Calculated properties

Crystal, Space group, Case, Theory, Remark, Largest spin moment on one atom [μB]
IrMn, P4/mmm, -1.5% uniaxial strain along [110], DFT-PBE, doubtful, 1.153